Computed values

r²SCAN run on FeGeS (P21/c) finished: εs = 34
r²SCAN run on rhombohedral CsSbF6 (R-3) finished: εs = 5